Computed values

Ni$_{2}$B (I4/mcm) by PBEsol => enthalpy of formation -0.3 eV/atom [experimental value: formation enthalpy -63.8 kJ/mol (tetragonal, 298 K)]
HfTaNb$_{2}$N$_{4}$ (P3m1) by r2SCAN (remark: doubtful: it includes the strain energy of another functional's geometry) => enthalpy of formation -1.4 eV/atom
Li$_{2}$TaNbO$_{6}$ (I4mm) by PBEsol => enthalpy of formation -2.7 eV/atom
SnBiSbTe4 (C2/m) by LAK (remark: doubtful: it includes the strain energy of another functional's geometry) => enthalpy of formation 0.1 eV/atom
ZnCdAl$_{4}$Se$_{8}$ (C2) by PET-OMAD-S (machine-learned potential) => enthalpy of formation -0.8 eV/atom
CdSiCS (P3m1) by PET-OMAD-S (machine-learned potential) => enthalpy of formation 0.0 eV/atom
Al2AsI (Cm) by PBEsol+D3(BJ) (remark: doubtful: it includes the strain energy of another functional's geometry) => enthalpy of formation -0.2 eV/atom
SrCaRu2O6 (I-42m) by PBEsol => enthalpy of formation -1.9 eV/atom
HfZrSi$_{2}$O$_{8}$ (C222) by LDA (remark: doubtful: it includes the strain energy of another functional's geometry) => enthalpy of formation -3.3 eV/atom
In$_{3}$Ga$_{2}$AlP$_{6}$ (C2) by PBEsol => enthalpy of formation -0.3 eV/atom
HfZrVTiO$_{8}$ (Cmm2) by rSCAN (remark: doubtful: it includes the strain energy of another functional's geometry) => enthalpy of formation -3.4 eV/atom
MgZn$_{3}$Cd$_{6}$In$_{6}$ (P1) by PET-OMat-S (machine-learned potential) => enthalpy of formation 0.0 eV/atom
Mg$_{2}$SnGeO$_{6}$ (Cm) by MACE-MPA-0 (machine-learned potential) => enthalpy of formation -2.1 eV/atom
TiFeSb (F$\bar{4}$3m) by PBEsol => enthalpy of formation -0.4 eV/atom
GeSb2Te4 (R3m) by rev-vdW-DF2 => enthalpy of formation -0.1 eV/atom [experimental value: GeSb2Te4 (layered tetradymite-like, R-3m): formation enthalpy -79.14 kJ/mol (298 K, silver-saturated, extrapolated from 455-505 K, EMF of galvanic cells)]
ordered Sn$_{0.25}$Ge$_{0.75}$Te (Pm$\bar{3}$m) by PET-MAD-S 1.6 (machine-learned potential) => enthalpy of formation -0.1 eV/atom
Ti$_{2}$Rh$_{3}$Co$_{3}$ (P$\bar{4}$m2) by WC (remark: doubtful: it includes the strain energy of another functional's geometry) => enthalpy of formation -0.4 eV/atom
TaSTe (F$\bar{4}$3m) by PBE => enthalpy of formation -0.7 eV/atom
WMo$_{2}$S$_{3}$Se$_{3}$ (Cm) by r2SCAN+rVV10 (remark: doubtful: it includes the strain energy of another functional's geometry) => enthalpy of formation -0.9 eV/atom
Ta$_{2}$O$_{5}$ (Pmmn) by vdW-DF (remark: doubtful: it includes the strain energy of another functional's geometry) => enthalpy of formation -3.0 eV/atom [experimental value: Ta2O5 (β): formation enthalpy -489 kcal/mol (powder, 298.15 K, combustion bomb calorimetry)]
Cd3CoSe3S (Amm2) by PBE => enthalpy of formation -0.4 eV/atom
AlSnN$_{2}$Br (I$\bar{4}$m2) by PET-OMAD-S (machine-learned potential) => enthalpy of formation -0.2 eV/atom
CeTe$_{3}$ (Cmcm) by PBE+D3(BJ) => enthalpy of formation -1.0 eV/atom
Ga$_{2}$AlInO$_{6}$ (R3) by SevenNet-0 (machine-learned potential) => enthalpy of formation -2.0 eV/atom